First-principles data

Li10ZnP4S16 in P1 was studied in r2SCAN, where its EFG Vzz (Zn) equals -2.55 ×10²¹ V/m², its (Vxx − Vyy)/Vzz at the Zn site equals 0.66, its abs(CQ) for Zn equals 7.52 MHz and its max. NQR freq. (Zn) equals 2.10 MHz. Within r2SCAN, LiAsTeO6 in P-31c is found to have an EFG Vzz (Li) of -0.011 ×10²¹ V/m², a (Vxx − Vyy)/Vzz at the Li site of 0.00, an abs(CQ) for Li of 0.011 MHz, a max. NQR freq. (Li) of 0.005 MHz, an EFG Vzz (As) of 1.96 ×10²¹ V/m² and a (Vxx − Vyy)/Vzz at the As site of 0.00. LiPbBiBr6 in P-31c was studied in r2SCAN+rVV10, where its EFG Vzz (Li) equals -0.007 ×10²¹ V/m², its (Vxx − Vyy)/Vzz at the Li site equals 0.00, its abs(CQ) for Li equals 0.0069 MHz, its max. NQR freq. (Li) equals 0.0034 MHz, its EFG Vzz (Pb) equals 0.64 ×10²¹ V/m² and its (Vxx − Vyy)/Vzz at the Pb site equals 0.00. Within r2SCAN, Ca3Y2Mg4 in P-3m1 is found to have an EFG Vzz (Y) of -0.45 ×10²¹ V/m² and a (Vxx − Vyy)/Vzz at the Y site of 0.00. Within r2SCAN, NaAcOCl2 in P4/nmm is found to have an EFG Vzz (Na) of -0.79 ×10²¹ V/m², a (Vxx − Vyy)/Vzz at the Na site of 0.00, an abs(CQ) for Na of 1.97 MHz, a max. NQR freq. (Na) of 0.987 MHz, an EFG Vzz (Ac) of 21.3 ×10²¹ V/m² and a (Vxx − Vyy)/Vzz at the Ac site of 0.00. Rb6Au2OCl2 in C2/m was studied in r2SCAN+rVV10, where its EFG Vzz (O) equals 0.54 ×10²¹ V/m², its (Vxx − Vyy)/Vzz at the O site equals 0.54, its abs(CQ) for O equals 0.332 MHz, its max. NQR freq. (O) equals 0.095 MHz, its EFG Vzz (Cl) equals 0.52 ×10²¹ V/m² and its (Vxx − Vyy)/Vzz at the Cl site equals 0.19. Within r2SCAN+rVV10, Sn2Sb2Se5 in P-3m1 is found to have an EFG Vzz (Sn) of -0.35 ×10²¹ V/m², a (Vxx − Vyy)/Vzz at the Sn site of 0.00, an EFG Vzz (Sb) of -2.63 ×10²¹ V/m², a (Vxx − Vyy)/Vzz at the Sb site of 0.00, an abs(CQ) for Sb of 34.5 MHz and a max. NQR freq. (Sb) of 10.4 MHz. FeBe4Al in F-43m was studied in r2SCAN, where its EFG Vzz (Fe) equals 0.59 ×10²¹ V/m², its (Vxx − Vyy)/Vzz at the Fe site equals 0.00, its EFG Vzz (Be) equals -0.11 ×10²¹ V/m², its (Vxx − Vyy)/Vzz at the Be site equals 0.51, its abs(CQ) for Be equals 0.146 MHz and its max. NQR freq. (Be) equals 0.076 MHz. Pd6Sb2As in P-62m was studied in r2SCAN, where its EFG Vzz (Sb) equals 16.3 ×10²¹ V/m², its (Vxx − Vyy)/Vzz at the Sb site equals 0.00, its abs(CQ) for Sb equals 214 MHz, its max. NQR freq. (Sb) equals 64.3 MHz, its EFG Vzz (As) equals 3.76 ×10²¹ V/m² and its (Vxx − Vyy)/Vzz at the As site equals 0.00. In7Sn5Bi in Cm was studied in r2SCAN, where its EFG Vzz (Bi) equals 12.2 ×10²¹ V/m², its (Vxx − Vyy)/Vzz at the Bi site equals 0.24, its abs(CQ) for Bi equals 124 MHz and its max. NQR freq. (Bi) equals 20.6 MHz. Ag3Pd3Te8 in R-3m was studied in r2SCAN+rVV10, where its EFG Vzz (Pd) equals -2.30 ×10²¹ V/m², its (Vxx − Vyy)/Vzz at the Pd site equals 0.46, its abs(CQ) for Pd equals 36.6 MHz and its max. NQR freq. (Pd) equals 10.6 MHz. CaAcSnN3 in Pmmn was studied in r2SCAN, where its EFG Vzz (Ca) equals 2.80 ×10²¹ V/m², its (Vxx − Vyy)/Vzz at the Ca site equals 0.74, its abs(CQ) for Ca equals 2.77 MHz, its max. NQR freq. (Ca) equals 0.558 MHz, its EFG Vzz (Ac) equals -18.8 ×10²¹ V/m² and its (Vxx − Vyy)/Vzz at the Ac site equals 0.19. Mg5SnBr12 in C2/m was studied in r2SCAN+rVV10, where its EFG Vzz (Sn) equals 1.93 ×10²¹ V/m² and its (Vxx − Vyy)/Vzz at the Sn site equals 0.01. HfZr5Pd6 in C2/m was studied in r2SCAN, where its EFG Vzz (Hf) equals -6.69 ×10²¹ V/m², its (Vxx − Vyy)/Vzz at the Hf site equals 0.80, its abs(CQ) for Hf equals 545 MHz and its max. NQR freq. (Hf) equals 109 MHz. SrPtSnSi2 in I4mm was studied in r2SCAN, where its EFG Vzz (Sr) equals 0.95 ×10²¹ V/m², its (Vxx − Vyy)/Vzz at the Sr site equals 0.00, its abs(CQ) for Sr equals 7.00 MHz, its max. NQR freq. (Sr) equals 1.17 MHz, its EFG Vzz (Sn) equals -9.52 ×10²¹ V/m² and its (Vxx − Vyy)/Vzz at the Sn site equals 0.00. V8Mo in I4/mmm was studied in r2SCAN, where its EFG Vzz (Mo) equals 2.44 ×10²¹ V/m², its (Vxx − Vyy)/Vzz at the Mo site equals 0.47, its abs(CQ) for Mo equals 1.30 MHz and its max. NQR freq. (Mo) equals 0.374 MHz.